Simulation summary

| compound | symmetry | case | theory | remark | result |
|---|---|---|---|---|---|
| Si<sub>4</sub>O<sub>5</sub>N<sub>2</sub>-on-silicon system with (001) substrate orientation | - | Si atom (bonded to 1 H at 1.49 Å, 1 O at 1.63 Å and 2 Si at 2.32 to 2.36 Å; bonded to the added H; 1.1 Å into the Si from the interface) at a regular Si-Si bond with added 2 H (charge 0; 1.0 Å into the Si from the interface) in a stack | PBEsol ΔSCF on HSE06 geometries | atoms' shifts narrowly missed their lab check; one small model of the interface; a bond of the stack has broken; the frozen core made Si's shifts 12% too large in test molecules | core-level Si 2p binding-energy shift (relative to the same atom without the defect) -0.04 eV; initial-state part of the Si 2p shift (relative to the same atom without the defect) -0.29 eV; final-state (screening) part of the Si 2p shift (relative to the same atom without the defect) 0.25 eV |
| adsorbate-free Ru(0001) | - | band of the symmetric C-H stretch of CH3 bonded to three Ru (one mode per cell) at the reacting site after the step AlMe2(OiPr) → AlMe(OiPr)* + Me*, 1.0 nm² cell | r2SCAN+rVV10 | such values missed their lab check in r2SCAN+rVV10; the product may have lower forms | harmonic wavenumber 2761 cm-1; anharmonic wavenumber (Morse estimate) 2618 cm-1; harmonic wavenumber with D in place of H 1986 cm-1 |
| amorphous In-Ga oxide (In:Ga = 1:2) | - | O atom (bonded to 1 In and 2 Ga; 2.47 Å from the defect) at an O vacancy (charge 0; the missing O was bonded to 2 In and 2 Ga; nearest metals Ga at 1.5 Å, In at 1.8 Å, In at 2.2 Å, Ga at 2.5 Å and Ga at 3.7 Å) | r2SCAN meta-GGA | not checked against measurements; a learned potential made the glass; with the core hole its sign may differ | initial-state O 1s binding-energy shift (relative to its element's mean in the defect-free film) 0.16 eV; initial-state O 1s binding-energy shift (relative to the same atom without the defect) 0.20 eV |
| amorphous oxide with a metal composition of In:Ga:Zn = 2:1:3 | - | hydroxyl's H at interstitial H (charge +1) | LAK on r2SCAN geometries | such values missed their lab check, which had only other elements; a learned potential made the glass; some sites include a lasting rearrangement of the glass | size of the quadrupole coupling C_Q of ²H (mean over 29 sites) 0.229 MHz; size of the quadrupole coupling C_Q of ²H (lowest of 29 sites) 0.116 MHz; size of the quadrupole coupling C_Q of ²H (highest of 29 sites) 0.309 MHz; scatter (1σ) of the size of the quadrupole coupling C_Q of ²H (over 29 sites) 0.051 MHz; size of the quadrupole coupling C_Q of ²H (mean over the 8 sites where its O is bonded to 2 In and 1 Zn) 0.227 MHz; size of the quadrupole coupling C_Q of ²H (mean over the 3 sites where its O is bonded to 3 In) 0.250 MHz |
| gaseous Al(OH)3 | - | - | ωB97X-D3(BJ) | - | dipole moment 0.00 D |
| IrSi | Pnma | Zr on Ir's site, rich limits set by the pure elements or spontaneous vacancies, ignoring other compounds | PBEsol on r2SCAN geometries | not checked against measurements; may not be converged with the cell's size | solution energy (Ir-rich, Zr from bulk Zr) 0.46 eV; solution energy (Si-rich, Zr from bulk Zr) -0.99 eV |
| adsorbate-free Ir(111) | - | W atom (in F5W; bonded to 5 F, and to Ir of the surface) of the adsorbed product of the step WF6 → WF5* + F*, coverage 0.98 per nm² | r2SCAN+rVV10 | the product may have lower forms | shortest bond length W-F 1.83 Å; longest bond length W-F 1.98 Å; bond length W-Ir (to the surface) 2.39 Å; height above the adsorbate-free surface's top heavy atom 2.6 Å |
| hexagonal germanium oxide | - | complex formed by N substituting for O and N substituting for O, charge +1, spin 1/2, about C1 symmetry, nucleus: O with 2 Ge at 1.72 to 1.75 Å, 3.66 Å from the atom with the most spin | PBEsol on HSE06 geometries | - | isotropic ¹⁷O hyperfine coupling a -4.70 MHz; axial ¹⁷O hyperfine coupling b (A∥ = a + 2b) -2.15 MHz; quadrupole coupling eQVzz/h of ¹⁷O -7.50 MHz; net spin on the atom (in its Voronoi cell) 0.013 electrons |